First-principles data

Task: estimate the r2SCAN result for orthorhombic trimanganese silicide(100) (Pmmn, orthorhombic) (Mn3Si termination above Mn3Si).
Answer: WF 4.46 eV